{"compound": "SiH3N(CH3)2 adsorbed on Si-terminated PtSi(011) (axes b < a < c) precovered with 3.8 CH2CHCH2 per nm²", "system": "simulation cell of 1.58 nm² in the surface plane", "method": "rev-vdW-DF2", "intramolecular C–N bond length of the adsorbed species [Å]": 1.45, "intramolecular N–Si bond length of the adsorbed species [Å]": 1.73, "length of the longest Si-H bond within the adsorbed species [Å]": 1.51}